Q: What does DFT-PBEsol give for a (112̄0)-oriented surface of ordered Ge₀.₅Si₀.₅C (R3m, rhombohedral) (4.7 Å film, hydrogen-capped)?
A: The distance between the film's outermost nuclei other than H is 3.200 Å and the shortest distance between two atoms other than H is 1.870 Å.

Q: What does DFT-PBE give for a (010)-oriented surface of ordered Ge₀.₂₅Si₀.₇₅ (P2₁/m, monoclinic) (3.9 Å film, hydrogen-capped)?
A: The distance between the film's outermost nuclei other than H is 1.961 Å and the shortest distance between two atoms other than H is 2.349 Å.

Task: estimate the DFT (LDA) result for a (112̄0)-oriented surface of 2H-Si (11.4 Å film, hydrogen-capped).
Answer: distance between the film's outermost nuclei other than H 9.484 Å and shortest distance between two atoms other than H 2.332 Å

Q: What does DFT-PBEsol give for a (0001)-oriented surface of hexagonal diamond (C) (6.2 Å film, hydrogen-capped)?
A: The distance between the film's outermost nuclei other than H is 4.643 Å and the shortest distance between two atoms other than H is 1.526 Å.

Q: What does DFT-PBEsol give for a (112̄0)-oriented surface of ordered Sn₀.₂₅Ge₀.₇₅ (R3m, rhombohedral) (4.2 Å film, hydrogen-capped)?
A: The distance between the film's outermost nuclei other than H is 2.148 Å and the shortest distance between two atoms other than H is 2.434 Å.

Task: estimate the DFT-PBEsol result for the (110) surface of zinc-blende SiGe (F-43m) (5.9 Å film, hydrogen-capped).
Answer: distance between the film's outermost nuclei other than H 3.877 Å and shortest distance between two atoms other than H 2.390 Å

Q: What does DFT-PBEsol give for a (010)-oriented surface of SnSi₂Ge₃ (Cm, monoclinic) (4.0 Å film, hydrogen-capped)?
A: The distance between the film's outermost nuclei other than H is 2.351 Å and the shortest distance between two atoms other than H is 2.343 Å.

Task: estimate the DFT-PBEsol result for a (100)-oriented surface of Si₃GeSn₂ (I4̄m2, tetragonal) (8.3 Å film, hydrogen-capped).
Answer: distance between the film's outermost nuclei other than H 6.259 Å and shortest distance between two atoms other than H 2.392 Å

Q: What does DFT-PBEsol give for a (001)-oriented surface of diamond-cubic Ge (12.8 Å film, hydrogen-capped)?
A: The distance between the film's outermost nuclei other than H is 11.23 Å and the shortest distance between two atoms other than H is 2.435 Å.

Q: What does DFT-PBEsol give for a (010)-oriented surface of ordered Si₀.₅Sn₀.₅ (Amm2, orthorhombic) (16.9 Å film, hydrogen-capped)?
A: The distance between the film's outermost nuclei other than H is 16.81 Å and the shortest distance between two atoms other than H is 2.350 Å.

Q: What does DFT-PBE give for the (11-20) surface of SnGe2 (P-3m1) (4.3 Å film, hydrogen-capped)?
A: The distance between the film's outermost nuclei other than H is 2.231 Å and the shortest distance between two atoms other than H is 2.464 Å.

Task: estimate the DFT-PBE result for a (110)-oriented surface of zinc-blende Sn₀.₅Ge₀.₅ (11.0 Å film, hydrogen-capped).
Answer: distance between the film's outermost nuclei other than H 8.683 Å and shortest distance between two atoms other than H 2.660 Å

Task: estimate the DFT (LDA) result for a (110)-oriented surface of zinc-blende SiC (7.7 Å film, hydrogen-capped).
Answer: distance between the film's outermost nuclei other than H 6.112 Å and shortest distance between two atoms other than H 1.859 Å

Q: What does DFT-PBEsol give for the (001) surface of alpha-Sn (Fd-3m) (6.5 Å film, hydrogen-capped)?
A: The distance between the film's outermost nuclei other than H is 4.788 Å and the shortest distance between two atoms other than H is 2.804 Å.

Q: What does DFT-PBE give for a (112̄0)-oriented surface of ordered Sn₀.₂₅Si₀.₂₅Ge₀.₅ (R3m, rhombohedral) (8.4 Å film, hydrogen-capped)?
A: The distance between the film's outermost nuclei other than H is 6.490 Å and the shortest distance between two atoms other than H is 2.420 Å.

Task: estimate the DFT-PBEsol result for the (10-10) surface of SnC (P63mc) (9.2 Å film, hydrogen-capped).
Answer: distance between the film's outermost nuclei other than H 8.190 Å and shortest distance between two atoms other than H 2.159 Å

Task: estimate the DFT-PBEsol result for a (112̄0)-oriented surface of SnSi₅ (P3m1, trigonal) (7.9 Å film, hydrogen-capped).
Answer: distance between the film's outermost nuclei other than H 6.357 Å and shortest distance between two atoms other than H 2.343 Å

Q: What does DFT-PBEsol give for a (100)-oriented surface of SnGe₄Si (Imm2, orthorhombic) (4.1 Å film, hydrogen-capped)?
A: The distance between the film's outermost nuclei other than H is 2.111 Å and the shortest distance between two atoms other than H is 2.381 Å.

Q: What does DFT-PBEsol give for a (010)-oriented surface of SnGeSi₄ (Cm, monoclinic) (8.0 Å film, hydrogen-capped)?
A: The distance between the film's outermost nuclei other than H is 6.174 Å and the shortest distance between two atoms other than H is 2.341 Å.